Calculated properties

1. TlSbTe2 (#166): HSE06 hybrid DFT (remark: without spin-orbit coupling) theoretical bandgap 0.32 eV
2. BeAlB4(0001) (#191): r2SCAN meta-GGA work function φ 3.00 eV
3. Ni3Be2Si4 (Imm2): r2SCAN meta-GGA r2SCAN resistivity of a square wire of width 8 nm at room temperature 21.2 μΩ-cm
4. LiY2NCl2 (#194): DFT (PBEsol) magnetic moment per atom 0.00 μ_B/atom
5. TiSnO3 (#160): HSE06 hybrid DFT static k value 66.0
6. Sc2(CN2)3 (#167): r2SCAN meta-GGA shear elastic modulus 32 GPa, E-modulus 85 GPa
7. WMo2B3 (#63): r2SCAN+D4 cell volume per atom 10.2 Å3/atom
8. Zn3Ti4Mo3O20 (#13), gap: own, wavelength: 589, thickness: 500: r2SCAN with independent particles and r2SCANh's gap, at long wavelengths independent-particle refractive index in the long-wavelength limit 2.41, Δn(ω→0) in the IPA 0.193
9. WMoO3 (#161): r2SCAN+U ΔH_f -1.74 eV atom⁻¹
10. Na2SbBr5 (#5): DD-RSH-CAM with spin-orbit coupling theoretical bandgap 2.79 eV
11. BaZnSiO4 (#33): r2SCAN meta-GGA ΔH_f -2.79 eV atom⁻¹
12. Cs16NaLi7Ta8O32 (P1): r2SCANh theoretical lowest direct bandgap 5.78 eV, density ρ 5.48 g cm⁻³, E_compound − E_competing phases 37 meV/atom
13. Li7Nb8O24 (#1): r2SCAN meta-GGA cell volume per atom 10.9 Å3/atom
14. LiBe2AlSe4 (#82): r2SCAN meta-GGA ΔH_f -1.06 eV atom⁻¹
15. Na5Sr6Mg7 (P-3m1): DFT (PBEsol) mean linear thermal expansion coefficient at room temperature (full QHA, PBEsol) 33.9 ppm/K, PBEsol share of the thermal expansion from γ > 0 modes offset by γ < 0 modes at room temperature 0.00 %
16. Y2Si2O7 (Fd-3m): DD-r2SCANH with spin-orbit coupling offset of the lowest direct gap above the band gap computed with DD-r²SCANH 0.12 eV
17. Ga2SnS3 (#156): r2SCAN+rVV10 with independent particles and HSE06's gap, at 589 nm optical birefringence at λ = 589 nm (provided ħω is below the direct bandgap) 0.164, sub-direct-gap refractive index n(589 nm) 2.79
18. MgZr2O5(023) (#63): r2SCAN meta-GGA surface formation energy 1.07 J/m2
19. AgTe2 (#205): r2SCAN+rVV10 density ρ 7.15 g cm⁻³, E_compound − E_competing phases 10 meV/atom, E_coh per atom 2.76 eV atom⁻¹, N(E_F) 0.59 per eV per atom
20. CsReO4 (#14): PBE0 (remark: without LO-TO splitting) maximum zone-center phonon frequency (no LO-TO splitting) 1031 cm^-1
21. GaRuO4 (#65): r2SCAN meta-GGA ΔH_f -1.45 eV atom⁻¹
22. Ba2InUS6 (P21/c): r2SCANh ΔH_f -1.87 eV atom⁻¹
23. Nb2MoO8 (Cmm2): r2SCAN+rVV10 cell volume per atom 11.9 Å3/atom
24. Gd2CuTiO6 (#26): r2SCAN+U (remark: without LO-TO splitting) maximum zone-center phonon frequency (no LO-TO splitting) 741 cm^-1